First-principles data

When one triplet O2 molecule in densified form of amorphous SiO2 is calculated with PBE0-D3(BJ) on r2SCAN+rVV10 geometries (remark: not checked against measurements; the glass is a bond-switching model; the search can miss sites where the gas takes an electron or reacts; in some cells a lower path may be missing), the barrier to permeation (highest point of the easiest path through the glass, relative to the free gas, median over 5 cells) is 1.76 eV and the barrier to diffusion (highest point of the easiest path through the glass, relative to the lowest site, median over 5 cells) is 1.70 eV.
We ran r2SCAN on r2SCAN+rVV10 geometries on one H2O molecule in porous methylated silica glass (SiCOH) containing two CH3 groups per three Si (modeled by Si27C18O45H54) (at the bottleneck of one simulation cell, centered 2.9 Å from the nearest atom of the unperturbed glass, shortest guest–host contact H···O 2.08 Å) (remark: the same calculation in r2SCAN+rVV10 missed its lab check on average over such films; the glass is a bond-switching model; a lower path may be missing) and found that its barrier to permeation (highest point of the easiest path through the glass, relative to the free gas) is -0.17 eV and its barrier to diffusion (highest point of the easiest path through the glass, relative to the lowest site) is 0.19 eV.
When one CH4 molecule in phosphosilicate glass (PSG) with P:Si = 1:8 (Si32P4O74 model) (at the bottleneck of one simulation cell, centered 2.08 Å from the nearest atom of the unperturbed glass, shortest guest–host contact H···O 2.08 Å) is calculated with PBE0-D3(BJ) on r2SCAN+rVV10 geometries (remark: not checked against measurements; the glass is a bond-switching model), the barrier to permeation (highest point of the easiest path through the glass, relative to the free gas) is 1.12 eV and the barrier to diffusion (highest point of the easiest path through the glass, relative to the lowest site) is 1.47 eV.
When one CO2 molecule in a-SiCN:H (39 at.% H, Si36N22C28H54) is calculated with rev-vdW-DF2 on r2SCAN+rVV10 geometries (remark: not checked against measurements; the glass is a bond-switching model; for the intact gas, which may also react with the glass; in some cells the top is approximate, as no saddle converged), the barrier to permeation (highest point of the easiest path through the glass, relative to the free gas, median over 5 cells) is 0.32 eV and the barrier to diffusion (highest point of the easiest path through the glass, relative to the lowest site, median over 5 cells) is 0.70 eV.
We ran rev-vdW-DF2 on r2SCAN+rVV10 geometries on one H2 molecule in amorphous SiO2 network averaging 1/6 OH group per Si atom (model stoichiometry Si36O75H6) (remark: not checked against measurements; the glass is a bond-switching model) and found that its barrier to permeation (highest point of the easiest path through the glass, relative to the free gas, median over 5 cells) is 0.38 eV and its barrier to diffusion (highest point of the easiest path through the glass, relative to the lowest site, median over 5 cells) is 0.52 eV.
When one NO molecule in hydrogenated amorphous silicon carbide (a-SiC:H, 42 at.% H, Si40C44H60 cell) (bottleneck in one glass cell, ring composition 9 Si + 9 C, center-to-nearest-atom distance 1.84 Å in the unperturbed host, shortest contact r(N···H) = 1.84 Å) is calculated with r2SCAN on r2SCAN+rVV10 geometries (remark: not checked against measurements; the glass is a bond-switching model; the search can miss sites where the gas takes an electron or reacts; for the intact gas, which may also react with the glass), the barrier to permeation (highest point of the easiest path through the glass, relative to the free gas) is 1.59 eV and the barrier to diffusion (highest point of the easiest path through the glass, relative to the lowest site) is 1.72 eV.
When one CH4 molecule in organosilicate glass (SiCOH) with 25% of the bridging O atoms replaced by CH2 (Si32C16O48H32 supercell) (at the bottleneck of one cell, ring of 8 Si, 2 C and 6 O atoms, centered 1.49 Å from the nearest atom of the unperturbed glass, shortest contact H–H 2.07 Å) is calculated with PBE0-D3(BJ) on r2SCAN+rVV10 geometries (remark: not checked against measurements; the glass is a bond-switching model), the barrier to permeation (highest point of the easiest path through the glass, relative to the free gas) is 0.82 eV and the barrier to diffusion (highest point of the easiest path through the glass, relative to the lowest site) is 1.13 eV.
We ran PBE0-D3(BJ) on r2SCAN+rVV10 geometries on one Xe atom in H-free amorphous silicon oxycarbide with 9 at.% C (Si42C10O64 model) (at the bottleneck of one simulation cell, within a ring of 9 Si and 9 O, centered 2.46 Å from the nearest atom of the unperturbed glass, shortest contact Xe···O 2.73 Å) (remark: not checked against measurements; the glass is a bond-switching model) and found that its barrier to permeation (highest point of the easiest path through the glass, relative to the free gas) is 1.36 eV and its barrier to diffusion (highest point of the easiest path through the glass, relative to the lowest site) is 1.79 eV.
When one He atom in non-crystalline SiBCN with 8 atom % H (represented by Si28B24N54C8H10) (bottleneck ring of one model cell (5 Si, 2 B, 7 N), center-to-nearest-atom distance 1.64 Å in the undisturbed glass, minimum contact distance 1.75 Å (He···H)) is calculated with rev-vdW-DF2 on r2SCAN+rVV10 geometries (remark: not checked against measurements; the glass is a bond-switching model), the barrier to permeation (highest point of the easiest path through the glass, relative to the free gas) is 0.31 eV and the barrier to diffusion (highest point of the easiest path through the glass, relative to the lowest site) is 0.37 eV.
When one H2 molecule in a-SiCN:H (21 at.% H, Si46N32C26H28) (at the bottleneck of one cell, ring of 9 Si, 4 C and 5 N atoms, centered 1.55 Å from the nearest atom of the unperturbed glass, shortest contact H–H 1.71 Å) is calculated with r2SCAN+rVV10 (remark: not checked against measurements; the glass is a bond-switching model; for the intact gas, which may also react with the glass), the barrier to permeation (highest point of the easiest path through the glass, relative to the free gas) is 0.86 eV, the barrier to diffusion (highest point of the easiest path through the glass, relative to the lowest site) is 0.99 eV and the zero-point correction to the barrier to permeation is 0.14 eV.
When one H2O molecule in hydrogenated amorphous carbon (a-C:H) with 36% H (modelled as C96H54) (at one cell's bottleneck, in a ring of 28 C atoms, centred 1.41 Å from the nearest atom of the undisturbed glass, closest contact H to C 1.91 Å) is calculated with r2SCAN on r2SCAN+rVV10 geometries (remark: not checked against measurements; the glass is a bond-switching model; for the intact gas, which may also react with the glass), the barrier to permeation (highest point of the easiest path through the glass, relative to the free gas) is 1.18 eV and the barrier to diffusion (highest point of the easiest path through the glass, relative to the lowest site) is 1.39 eV.
When one He atom in amorphous organosilicate dielectric (SiCOH) containing one -CH3 group per silicon atom (simulated as Si22C22O33H66) (at the bottleneck of one simulation cell, centered 1.49 Å from the nearest atom of the unperturbed glass, shortest guest–host contact He···H 2.26 Å) is calculated with r2SCAN+rVV10 (remark: not checked against measurements; the glass is a bond-switching model), the barrier to permeation (highest point of the easiest path through the glass, relative to the free gas) is 0.18 eV, the barrier to diffusion (highest point of the easiest path through the glass, relative to the lowest site) is 0.21 eV and the zero-point correction to the barrier to permeation is 0.03 eV.
When one NH3 molecule in BPSG oxide with atomic ratios B/Si = 3/14 and P/Si = 2/14 (simulation cell Si28B6P4O75) (in the ring of 8 Si, 1 B, 2 P and 11 O atoms forming one cell's bottleneck, centered 2.25 Å from the closest atom of the undeformed glass, with a closest contact of 2.10 Å between H and O) is calculated with r2SCAN+rVV10 (remark: not checked against measurements; the glass is a bond-switching model; the barrier is only a lower bound for its path; a lower path may be missing), the barrier to permeation (highest point of the easiest path through the glass, relative to the free gas) is 0.08 eV, the barrier to diffusion (highest point of the easiest path through the glass, relative to the lowest site) is 1.55 eV and the zero-point correction to the barrier to permeation is 0.08 eV.
When one He atom in glassy Nb2O5 (at the bottleneck of one simulation cell, within a ring of 6 Nb and 6 O, centered 1.99 Å from the nearest atom of the unperturbed glass, shortest contact He···O 2.20 Å) is calculated with r2SCAN+rVV10 (remark: not checked against measurements; a learned potential made the glass), the barrier to permeation (highest point of the easiest path through the glass, relative to the free gas) is 0.57 eV, the barrier to diffusion (highest point of the easiest path through the glass, relative to the lowest site) is 0.57 eV and the zero-point correction to the barrier to permeation is 0.06 eV.
We ran r2SCAN+rVV10 on one He atom in non-crystalline SiOCN with 11 atom % H (represented by Si40O40N18C10H14) (closest guest–host pair He···O at 2.18 Å, in one cell's bottleneck, bounded by a ring of 7 Si, 2 N and 5 O and centred 1.76 Å from the nearest atom of the glass without the guest) (remark: not checked against measurements; the glass is a bond-switching model) and found that its barrier to permeation (highest point of the easiest path through the glass, relative to the free gas) is 0.62 eV, its barrier to diffusion (highest point of the easiest path through the glass, relative to the lowest site) is 0.66 eV and its zero-point correction to the barrier to permeation is 0.06 eV.
We ran r2SCAN+rVV10 on one HF molecule in glassy Si4O5N2 (bottleneck in one amorphous cell, ringed by 6 Si, 3 N and 3 O atoms, centred 2.16 Å from the closest atom of the unperturbed matrix, shortest contact d(H–N) = 1.48 Å) (remark: not checked against measurements; a learned potential made the glass; for the intact gas, which may also react with the glass) and found that its barrier to permeation (highest point of the easiest path through the glass, relative to the free gas) is 0.59 eV, its barrier to diffusion (highest point of the easiest path through the glass, relative to the lowest site) is 1.26 eV and its zero-point correction to the barrier to permeation is 0.08 eV.